Simulation summary

dimer-reconstructed Si(100)-(2×1) surface with each dimer atom capped by one Br, etch step (*Si)2(*SiBr)SiBr + Cl(g) → (*Si)2SiBrCl + *SiBr• (Cl• breaking the Si-Si dimer bond), surface area of 1.18 nm² per cell by r²SCAN+rVV10 (remark: this method missed its lab check on barriers; a barrierless path may exist; semilocal DFT tends to lower or remove radicals' barriers) -> activation barrier (from the adsorbed state) 0.38 eV, reverse barrier (from an intermediate) 1.09 eV
otherwise H-covered diamond(110), reaction H(g) + CH3* → CH2* + H2(g) (abstraction by a radical) at a surface C atom, a neighbouring C bears H, 1.07 nm² cell by ωB97M-V//r²SCAN+rVV10 with a CCSD(T) cluster correction (remark: r2SCAN+rVV10 missed its lab check on barriers) -> activation barrier (from the adsorbed state) 0.29 eV, transition-state energy (relative to the separated reactants) 0.31 eV, reverse barrier (from the adsorbed products) 0.80 eV, overall barrier (largest rise from any state to a later one, desorption included) 0.31 eV
bare InAs film surface, (110) orientation, reaction ZnEt2 → ZnEt* + Et* (dissociative adsorption), A = 1.57 nm² per surface cell by RPBE//r²SCAN+rVV10 (remark: r2SCAN+rVV10 missed its lab check on barriers) -> activation barrier (from the adsorbed state) 0.23 eV, transition-state energy (relative to the separated reactants) 0.65 eV, reverse barrier 0.74 eV, overall barrier (largest rise from any state to a later one) 0.65 eV
otherwise clean (2×1)-Si(001) with a lone Ge atom right below the active site, reaction GeH3* → GeH2* + H* (decomposition of an adsorbed fragment; the group's H moves to a surface Si atom that is two bonds from its site) at the two atoms of one dimer (Si-GeH3 and Si-H), A = 2.36 nm² per surface cell by HSE06-D3(BJ)//r²SCAN+rVV10 (remark: r2SCAN+rVV10 missed its lab check on barriers; a lower path may exist; may be too high, as neighbouring dimers tilt alike at a saddle) -> activation barrier 0.76 eV, reverse barrier 0.26 eV
otherwise bare Ge(001)-(2×1), reaction Si2H5* → SiH2* + SiH3* (decomposition of an adsorbed fragment; the group's SiH3 moves to a surface Ge atom that is bonded to its site, and its Si atom bonds to a surface Ge atom that is bonded to its site) at neighbouring atoms of two dimers in one row (Ge-Si2H5 and Ge-H), A = 2.56 nm² per surface cell by RPBE//r²SCAN+rVV10 (remark: r2SCAN+rVV10 missed its lab check on barriers; a state with two lone dangling bonds may have a lower, spin-polarized form) -> activation barrier 0.62 eV, reverse barrier 0.37 eV
otherwise H-covered Al0.5Ga0.5N(0001), reaction NH3(g) + CH3* → NH2* + CH4(g) (exchange with a surface group; the molecule's H atom bonds to the surface group's C atom, and the rest of the molecule stays on the surface) at a surface Ga atom, H on three top atoms in four, a neighbouring Ga bears H, 1.02 nm² cell by HSE06-D3(BJ)//r²SCAN+rVV10 (remark: not checked against measurements; one random arrangement of the alloy) -> activation barrier (from the adsorbed state) 1.60 eV, transition-state energy (relative to the separated reactants) -0.79 eV, reverse barrier (from the adsorbed products) 0.60 eV
hydroxylated α-cristobalite SiO2(101) (single silanols, 4.9 OH/nm²), reaction O-TaCl2(OH)2* + H2O → O-TaCl(OH)3* + HCl (co-reactant's ligand exchange; following O-H* + TaCl5 → O-TaCl4* + HCl and then O-TaCl4* + H2O → O-TaCl3(OH)* + HCl and then O-TaCl3(OH)* + H2O → O-TaCl2(OH)2* + HCl; the grafted Ta is bonded to one O and one OH of the surface), in-plane supercell area of 1.63 nm² by r²SCAN+rVV10 (remark: this method missed its lab check on barriers; the saddle may be that of another motion) -> activation barrier (from the adsorbed state) 0.93 eV, transition-state energy (relative to the separated reactants) 0.06 eV, reverse barrier (from the adsorbed products) 0.03 eV, overall barrier (largest rise from any state to a later one, desorption included) 1.48 eV
H-precovered InN(0001), reaction site excepted, reaction N2H4(g) + CH3* → N2H3* + CH4(g) (exchange with a surface group; the molecule's H atom bonds to the surface group's C atom, and the rest of the molecule stays on the surface) at a surface In atom, H adatoms at 0.75 per surface atom, one of them on an adjacent In, 1.30 nm² cell by rev-vdW-DF2//r²SCAN+rVV10 (remark: not checked against measurements) -> activation barrier (from the adsorbed state) 1.28 eV, transition-state energy (relative to the separated reactants) -0.18 eV, reverse barrier (from the adsorbed products) 0.49 eV